Computed values

r²SCAN+rVV10 predicts that the band of the Si-B stretch of BH2 bonded to two Si (mixed with the wag of BH2 bonded to two Si; motion of the slab's own bonds; the higher in wavenumber of 2 such; one mode per cell) at the reacting site after the step BH3(g) + H* → BH2* + H2(g) (at a surface Si atom) on Si(001)-(2×1):H surface (cell area 2.4 nm²) (remark: the product may have lower forms) has an average length of the bonds undergoing the stretching vibration of 1.926 angstrom, a bond-parallel Cartesian force constant k_∥ between the two bonded atoms of 13.0 eV/Å² and a relative contribution of the named vibration to the band of 47 %.

rev-vdW-DF2 predicts that the band of the O-H stretch of hydrogen-bonded OH bonded to Si (the higher in wavenumber of 2 such; one mode per cell) at the reacting site before the step O-H* + SiMe3(NMe2) → O-SiMe2(NMe2)* + CH4 on amorphous SiO2 with 4.1 OH per nm² (1.5 nm² cell) (remark: one small patch, and a learned potential made the glass) has an average length of the bonds undergoing the stretching vibration of 0.985 angstrom.